Calculated properties

With DFT-r2SCAN, we obtain for ordered Cs2SeTe0.5S1.5 in P1 an energy of mixing from Cs2SeS2 and Cs2SeTe2 in the Cmc21 structure of 14.44 meV/atom.